First-principles data

| formula | space group | system | functional | result |
|---|---|---|---|---|
| Hf₃Ti₂MoN₆ | Pm | -2.4% (010) biaxial strain, out-of-plane dimension fixed | DFT-r2SCAN | mean nearest-neighbour distance 2.112 Å; shortest N–neighbor distance in the first coordination shell 1.998 Å; longest N bond length in the first coordination shell 2.250 Å |
| ordered In₀.₅Ga₀.₅N | P3m1 | shear strain of +1.5% between the [11-20] and [1-100] directions | DFT-PBE | mean nearest-neighbour distance 2.027 Å; shortest N–neighbor distance in the first coordination shell 1.947 Å; longest N bond length in the first coordination shell 2.200 Å |
| PdAuBi8 | C222 | -2.25% uniaxial strain along [010], other dimensions held | DFT-PBEsol | mean nearest-neighbour distance 2.903 Å; shortest Bi–neighbor distance in the first coordination shell 2.878 Å; longest Bi bond length in the first coordination shell 3.595 Å |
| Mo2SSe3 | P-3m1 | +1.5% biaxial strain in the (0001) plane, other dimensions held | r2SCAN+D3(BJ) | mean nearest-neighbour distance 2.497 Å; shortest Mo–neighbor distance in the first coordination shell 2.429 Å; longest Mo bond length in the first coordination shell 2.537 Å |
| Hf2InC MAX phase | P63/mmc | +4.5% biaxial strain in the (0001) plane, other dimensions held | DFT-PBE | mean nearest-neighbour distance 2.556 Å; shortest C–neighbor distance in the first coordination shell 2.332 Å; longest C bond length in the first coordination shell 2.332 Å |
| MgZn5O6 | Cm | -2.25% biaxial strain in the (001) plane, other dimensions held | DFT-PBE | mean nearest-neighbour distance 1.966 Å; shortest O–neighbor distance in the first coordination shell 1.948 Å; longest O bond length in the first coordination shell 1.989 Å |
| ordered AlSe₀.₅S₀.₅ | P-6m2 | -3.6% (0001) biaxial strain, out-of-plane dimension fixed | PBE+D3(BJ) | mean nearest-neighbour distance 2.344 Å; shortest S–neighbor distance in the first coordination shell 2.297 Å; longest S bond length in the first coordination shell 2.297 Å |
| NbWO₄ | I-4m2 | +2.4% (001) biaxial strain, out-of-plane dimension fixed | DFT-r2SCAN | mean nearest-neighbour distance 2.041 Å; shortest Nb–neighbor distance in the first coordination shell 2.041 Å; longest Nb bond length in the first coordination shell 2.134 Å |
| Ge₃S₄Se₂ | P-3m1 | at the lattice parameters of Sn₃S₄Se₂ | PBE+D3(BJ) | mean nearest-neighbour distance 2.554 Å; average of the 6 shortest interatomic distances from the Ge site 2.554 Å |
| Sc₅InN₆ | C2/m | +1.6% (001) biaxial strain, out-of-plane dimension fixed | DFT-PBE | mean nearest-neighbour distance 2.259 Å; shortest In–neighbor distance in the first coordination shell 2.341 Å; longest In bond length in the first coordination shell 2.368 Å |
| YSc₂InN₄ | I4/mmm | -4.5% strain along the [110] axis, no transverse cell relaxation | DFT-PBE | mean nearest-neighbour distance 2.293 Å; shortest In–neighbor distance in the first coordination shell 2.293 Å; longest In bond length in the first coordination shell 2.336 Å |
| Cu₂PbSiO₆ | R3 | at the lattice parameters of Cu₂SnSiO₆ | DFT-PBEsol | mean nearest-neighbour distance 1.878 Å; average of the 6 shortest interatomic distances from the Pb site 2.185 Å |
| LaBiAl2O6 | R32 | +3% biaxial strain in the (0001) plane, other dimensions held | DFT-PBEsol | mean nearest-neighbour distance 2.053 Å; shortest O–neighbor distance in the first coordination shell 1.949 Å; longest O bond length in the first coordination shell 1.965 Å |
| InGaAs2 | P-4m2 | on the lattice of InGaP2 | DFT-PBEsol | mean nearest-neighbour distance 2.416 Å; average of the 4 shortest interatomic distances from the As site 2.452 Å |
| Hf2ZrC3 | I4/mmm | on the lattice of Hf2TaC3 | DFT-PBEsol | mean nearest-neighbour distance 2.262 Å; average of the 6 shortest interatomic distances from the Zr site 2.277 Å |
| TaNbAsP | Imm2 | -3.6% (010) biaxial strain, out-of-plane dimension fixed | DFT-PBEsol | mean nearest-neighbour distance 2.477 Å; shortest P–neighbor distance in the first coordination shell 2.445 Å; longest P bond length in the first coordination shell 2.491 Å |
| Hf₂NiCu | Amm2 | +1.6% (010) biaxial strain, out-of-plane dimension fixed | DFT-PBEsol | mean nearest-neighbour distance 2.645 Å; shortest Hf–neighbor distance in the first coordination shell 2.698 Å; longest Hf bond length in the first coordination shell 2.784 Å |
| BaSrTi2O6 | Fm-3m | +2.25% shear strain between [001] and [110] | DFT-PBE | mean nearest-neighbour distance 2.155 Å; shortest O–neighbor distance in the first coordination shell 1.994 Å; longest O bond length in the first coordination shell 1.995 Å |
| Sr₂RuPbO₆ | P4/mmm | at the lattice parameters of Ba₂RuPbO₆ | DFT-PBEsol | mean nearest-neighbour distance 2.184 Å; average of the 12 shortest interatomic distances from the Sr site 2.960 Å |
| SbInS₂Te | Imm2 | at the lattice parameters of SbGaS₂Te | DFT-PBE | mean nearest-neighbour distance 2.578 Å; average of the 4 shortest interatomic distances from the In site 2.609 Å |
| SnYSbS₄ | I-4m2 | at the lattice parameters of SnBiSbS₄ | DFT-PBE | mean nearest-neighbour distance 2.745 Å; average of the 6 shortest interatomic distances from the Y site 2.800 Å |
| ScInO₃ | Cc | at the lattice parameters of ScBiO₃ | DFT-PBEsol | mean nearest-neighbour distance 2.116 Å; average of the 4 shortest interatomic distances from the In site 2.204 Å |
| spinel CoNi₂S₄ | Fd-3m | +2.4% (001) biaxial strain, out-of-plane dimension fixed | DFT-PBEsol | mean nearest-neighbour distance 2.176 Å; shortest Co–neighbor distance in the first coordination shell 2.138 Å; longest Co bond length in the first coordination shell 2.138 Å |
| AgSe | Pnma | on the lattice of AgTe | DFT-PBE | mean nearest-neighbour distance 2.553 Å; first-shell ⟨d⟩ at the Se site 2.870 Å |
| WSiC₂ | P3m1 | shear strain of +3% between the [1-100] and [0001] directions | DFT-PBEsol | mean nearest-neighbour distance 1.932 Å; shortest Si–neighbor distance in the first coordination shell 1.882 Å; longest Si bond length in the first coordination shell 1.928 Å |
| GeSb2S4 | - | sheet, on the lattice of GeSb2Se4 | rev-vdW-DF2 | mean nearest-neighbour distance 2.689 Å; thickness t measured between outermost atomic centres 9.652 Å; first-shell ⟨d⟩ at the S site 2.757 Å |
| Mg₂GeCo₃O₆ | P3m1 | at the lattice parameters of Mg₂CdCo₃O₆ | DFT-PBE | mean nearest-neighbour distance 2.142 Å; average of the 6 shortest interatomic distances from the Ge site 2.350 Å |
| Sc4Co7Ge6 | Im-3m | +1.6% uniaxial strain along [111], other dimensions held | DFT (LDA) | mean nearest-neighbour distance 2.458 Å; shortest Ge–neighbor distance in the first coordination shell 2.376 Å; longest Ge bond length in the first coordination shell 2.443 Å |
| B₄N₃P | Cm | shear strain of +3.6% between the [010] and [100] directions | DFT-r2SCAN | mean nearest-neighbour distance 1.623 Å; shortest B–neighbor distance in the first coordination shell 1.580 Å; longest B bond length in the first coordination shell 1.797 Å |
| CuPt-ordered In2AsSb | R3m | +1% biaxial strain in the (10-10) plane, other dimensions held | DFT-PBEsol | mean nearest-neighbour distance 2.702 Å; shortest In–neighbor distance in the first coordination shell 2.656 Å; longest In bond length in the first coordination shell 2.847 Å |
| HfWO₄ | I-4m2 | at the lattice parameters of HfTiO₄ | DFT-PBEsol | mean nearest-neighbour distance 1.977 Å; average of the 6 shortest interatomic distances from the W site 1.992 Å |
| In₂GaAlN₄ | Cm | +2.4% (001) biaxial strain, out-of-plane dimension fixed | DFT-PBEsol | mean nearest-neighbour distance 2.006 Å; shortest N–neighbor distance in the first coordination shell 1.899 Å; longest N bond length in the first coordination shell 2.216 Å |